First-principles data

monoclinic HfO₂ [P2₁/c], C–Mg defect pair (C_O–Mg_Hf), charge 0, spin 1, on the O site with 3 Hf at a mean 2.08 Å, about C1 symmetry, nucleus: O with 3 Hf at 2.02 to 2.11 Å, 2.73 Å from the atom with the most spin by r2SCAN on HSE06 geometries (remark: the ground state is unsure; the sign means little, as η is near 1) => oxygen-17 quadrupole coupling constant (QCC) -0.68 MHz